Simulation summary

sodium bismuth telluride (NaBiTe2) in R3m was studied in LDA (remark: doubtful: it includes the strain energy of another functional's geometry), where its formation energy equals -0.29 eV/atom.
Al2Ga3P3As2 in Cm was studied in PBE, where its formation energy equals -0.45 eV/atom.
titanium niobium germanide (TiNbGe4) in F222 was studied in SevenNet-0 (machine-learned potential), where its formation energy equals -0.43 eV/atom.
magnesium zinc sulfide (Mg4ZnS5) in C2/m was studied in PET-MAD-S 1.6 (machine-learned potential), where its formation energy equals -1.50 eV/atom.
Within PBEsol, intermetallic Co6Cu in R-3m is found to have a formation energy of 0.05 eV/atom.
GaIn5As2P4 in P1 was studied in WC (remark: doubtful: it includes the strain energy of another functional's geometry), where its formation energy equals -0.23 eV/atom.
RbCsAs2O4 in Pmc2_1 was studied in r2SCAN, where its formation energy equals -1.66 eV/atom.
Within PET-OMat-S (machine-learned potential), niobium vanadium boride (Nb2VB3) in I4/mmm is found to have a formation energy of -0.48 eV/atom.
Within LAK, PdSeO3 (palladium selenite) in P2_1/m (remark: doubtful: it includes the strain energy of another functional's geometry) is found to have a formation energy of -0.81 eV/atom.
ZnHgSSe in P3m1 was studied in PBEsol, where its formation energy equals -0.43 eV/atom.
Within SevenNet-0 (machine-learned potential), SnCaSr5GeO2 in Amm2 is found to have a formation energy of -1.51 eV/atom.
Within SevenNet-0 (machine-learned potential), GeSiN2O in P2_1 is found to have a formation energy of -1.14 eV/atom.